When the reaction Ru(Me-amd)2(CO)2* → Ru(Me-amd)2(CO)* + CO* on Ru(0001) precovered with 5.0 CH3 per nm² (1.59 nm² cell, Me-amd: N,N'-dimethylacetamidinate) is calculated with RPBE//rev-vdW-DF2 (remark: the clean surface was searched harder than the layer; it binds differently on the clean surface), the TS energy shift, covered minus clean surface, gas-referenced is 2.64 eV.
When H2* → 2 H* on Al/Sc-terminated Al3Sc(111) with 4.3 N(CH3)2 per nm² preadsorbed (1.16 nm² cell) is calculated with optB88-vdW//rev-vdW-DF2 (remark: the same calculation in rev-vdW-DF2 missed its lab check on clean surfaces' barriers; it binds differently on the clean surface), the TS energy shift, covered minus clean surface, gas-referenced is 0.02 eV.
We ran optB88-vdW//rev-vdW-DF2 on the reaction HI* → H* + I* on Si-terminated Mo3Si(110) precovered with 6.7 I per nm² (1.35 nm² cell) (remark: the same calculation in rev-vdW-DF2 missed its lab check on clean surfaces' barriers; it binds differently on the clean surface) and found that its TS energy shift, covered minus clean surface, gas-referenced is 0.55 eV.
When the reaction Ir(CH2CHCHCH2)(Cp)* + O* → Ir(cyclo[CCHCHCHCH])(CH2CHCHCH2)* + OH* on Ir(111) precovered with 7.4 O per nm² (1.61 nm² cell) is calculated with RPBE//rev-vdW-DF2 (remark: the clean surface's cell may differ in width), the TS energy shift, covered minus clean surface, gas-referenced is 0.79 eV.
We ran RPBE//rev-vdW-DF2 on the elementary step CH3CH(CH3)OH* → CH3CH(CH3)O* + H* on EtCp-covered Rh(111) (1.9 EtCp nm⁻²) (1.57 nm² cell) (remark: it binds differently on the clean surface; the clean surface's cell may differ in width) and found that its TS energy shift, covered minus clean surface, gas-referenced is -0.14 eV.
We ran rev-vdW-DF2 on SiH2I2* → SiHI2* + H* over Ni-terminated δ-phase Ni2Si(100) (setting b < a < c) carrying 22.9 Ni atoms nm⁻² (1.05 nm² cell) (remark: this method missed its lab check on clean surfaces' barriers; the saddle is mainly another motion than the bond's breaking; it binds differently on the clean surface; further bonds break past the saddle) and found that its TS energy shift, covered minus clean surface, gas-referenced is 0.91 eV.
When the reaction SiHCl3* → SiHCl2* + Cl* on Co/Si-terminated CoSi(100) precovered with 3.4 CO per nm² (1.17 nm² cell) is calculated with r2SCAN+rVV10//rev-vdW-DF2 (remark: the same calculation in rev-vdW-DF2 missed its lab check on clean surfaces' barriers; only an estimate, as no saddle converged; the slab's lower magnetic state isn't used; the clean surface's value is doubtful), the TS energy shift, covered minus clean surface, gas-referenced is -0.06 eV.
When the reaction Ru(acac)3* → Ru(acac)2* + acac* on Al-terminated RuAl(100) precovered with 2.5 CH3 per nm² (1.61 nm² cell, acac: acetylacetonate) is calculated with RPBE//rev-vdW-DF2 (remark: the clean surface's value is doubtful; DFT didn't follow the whole path), the TS energy shift, covered minus clean surface, gas-referenced is -0.31 eV.
When the reaction Mo(PhEt)2* → Mo(cyclo[C(CHCH3)CHCHCHCHCH])(PhEt)* + H* on Mo(321) precovered with 7.8 H per nm² (1.67 nm² cell, PhEt: ethylbenzene) is calculated with optB88-vdW//rev-vdW-DF2 (remark: the same calculation in rev-vdW-DF2 missed its lab check on clean surfaces' barriers; it binds differently on the clean surface), the TS energy shift, covered minus clean surface, gas-referenced is 1.04 eV.
We ran r2SCAN+rVV10//rev-vdW-DF2 on the reaction Ni(dmap)2* → Ni(CH3N(CH3)CHCH(CH3)O)(dmap)* + H* on Ni/Si-terminated NiSi(111) precovered with 5.2 Cl per nm² (1.54 nm² cell, dmap: 1-dimethylamino-2-propoxide) (remark: the same calculation in rev-vdW-DF2 missed its lab check on clean surfaces' barriers; the layer rearranges into a higher form than its reference, and a lower one may exist; the search may have missed a lower arrangement of the layer; the clean surface was searched harder than the layer) and found that its TS energy shift, covered minus clean surface, gas-referenced is 1.17 eV.
We ran RPBE//rev-vdW-DF2 on SiF4(ads) → SiF3(ads) + F(ads) on Si-terminated IrSi(011), axes b < a < c, at an Si precoverage of 15.3 nm⁻² (1.57 nm² cell) (remark: the surface itself rearranges; the layer is metastable; DFT didn't follow the whole path; it binds differently on the clean surface) and found that its TS energy shift, covered minus clean surface, gas-referenced is 0.12 eV.
When the reaction WO2Cl2* → WOCl2* + O* on Si-terminated tetragonal WSi2(112) precovered with 4.0 N(CH3)2 per nm² (1.24 nm² cell) is calculated with RPBE//rev-vdW-DF2 (remark: the surface itself rearranges; the layer rearranges into a higher form than its reference, and a lower one may exist), the TS energy shift, covered minus clean surface, gas-referenced is 2.52 eV.
We ran optB88-vdW//rev-vdW-DF2 on surface reaction Mo(CO)6* → Mo(CO)5* + CO* over Si-terminated tetragonal MoSi2(112) pre-covered by 4.8 I atoms per square nanometre (1.65 nm² cell) (remark: the same calculation in rev-vdW-DF2 missed its lab check on clean surfaces' barriers; it binds differently on the clean surface) and found that its TS energy shift, covered minus clean surface, gas-referenced is 0.75 eV.
When SiH2I2* scission to SiH2I* + I* on Si-terminated PtSi (011) (axis convention b < a < c) precovered by 5.1 F nm⁻² (1.58 nm² cell) is calculated with rev-vdW-DF2 (remark: this method missed its lab check on clean surfaces' barriers; the barrier may be too high, as the path starts above the reactants' lowest state; the surface itself rearranges; the layer rearranges into a higher form than its reference, and a lower one may exist; it binds differently on the clean surface), the TS energy shift, covered minus clean surface, gas-referenced is 1.10 eV.
When the reaction Ni(CO)* → Ni* + CO* on Si-terminated NiSi2(111) precovered with 15.6 Ni per nm² (1.15 nm² cell) is calculated with optB88-vdW//rev-vdW-DF2 (remark: the same calculation in rev-vdW-DF2 missed its lab check on clean surfaces' barriers; the clean surface's value is doubtful), the TS energy shift, covered minus clean surface, gas-referenced is 0.13 eV.
We ran RPBE//rev-vdW-DF2 on the splitting of N2* into 2 N* on Si-terminated NbSi2(10-12) with Si precoverage of 15.6 per nm² (1.53 nm² cell) (remark: the layer has a lower arrangement that the search missed; the barrier may be far too high, as the path may not begin at the reactant's lowest pose; the layer is metastable; it binds differently on the clean surface) and found that its TS energy shift, covered minus clean surface, gas-referenced is 0.48 eV.
We ran optB88-vdW//rev-vdW-DF2 on the decomposition of Al(CH3)2Cl* to Al(CH3)Cl* + CH3* on amidinate-covered Al/Ni-terminated NiAl(110) at 1.2 iPr-amd/nm² (1.64 nm² cell, iPr-amd: N,N'-diisopropylacetamidinate) (remark: the same calculation in rev-vdW-DF2 missed its lab check on clean surfaces' barriers; the barrier may be too high, as the path starts above the reactants' lowest state; the saddle has no imaginary mode on a rigid slab; the clean surface's cell may differ in width) and found that its TS energy shift, covered minus clean surface, gas-referenced is 0.51 eV.
When RhCl(CO)* → RhCl* + CO* on MnP-type RhSi(011) (axes b < a < c), Si termination, 15.2 Si per nm² precoverage (1.58 nm² cell) is calculated with rev-vdW-DF2 (remark: this method missed its lab check on clean surfaces' barriers; the barrier may be too high, as the path starts above the reactants' lowest state; the clean surface was searched harder than the layer; the clean surface's value is doubtful), the TS energy shift, covered minus clean surface, gas-referenced is -0.24 eV.
When the reaction AlH(CH3)2* → Al(CH3)2* + H* on Al-terminated γ-TiAl(110) precovered with 17.5 F per nm² (1.37 nm² cell) is calculated with optB88-vdW//rev-vdW-DF2 (remark: the same calculation in rev-vdW-DF2 missed its lab check on clean surfaces' barriers; the layer has a lower arrangement that the search missed; the barrier may be too high, as the path starts above the reactants' lowest state; the surface itself rearranges; the layer rearranges into a higher form than its reference, and a lower one may exist; the search may have missed a lower arrangement of the layer; may include a further rebuilding of the surface; it binds differently on the clean surface), the TS energy shift, covered minus clean surface, gas-referenced is 1.18 eV.